According to DFT-r2SCAN, AgRhSr5 [#11] has a number of 4d electrons per rhodium atom in filled states of 9.1, a DOS-weighted average of E − EF over occupied Rh 4d states of -1.50 eV, a number of 4d electrons per silver atom in filled states of 9.9 and a DOS-weighted average of E − EF over occupied Ag 4d states of -5.00 eV.
According to r2SCAN+rVV10 shifted to the HSE06 gap, AgCl3Rb2 [#62] has a photon energy hν at the 1 per micron onset of direct absorption of 4.55 eV, a calculated absorption onset relative to the band gap of 0.04 eV, a photon energy hν at the 10 per micron onset of direct absorption of 5.64 eV, an absorption coefficient at 589 nm from direct transitions of 0.00 per μm and an ideal solar cell efficiency for a 0.5 μm thick absorber with direct absorption only of 0.0 %.
At the DFT-r2SCAN level, Al5Ba4SnSr [#187] shows a number of 5p electrons per barium atom in filled states of 6.0, a DOS-weighted average of E − EF over occupied Ba 5p states of -14.11 eV, a number of 3p electrons per aluminum atom in filled states of 2.6, a DOS-weighted average of E − EF over occupied Al 3p states of -2.15 eV, a number of 5s electrons per tin atom in filled states of 1.7 and a DOS-weighted average of E − EF over occupied Sn 5s states of -6.41 eV.
According to DFT-r2SCAN, ordered Zr0.5Ti0.5B2 [#191] has a reflectance at 450 nm of 50 %, a reflectance at 550 nm of 55 %, a reflectance at 633 nm of 56 % and a reflectance at 650 nm of 56 %.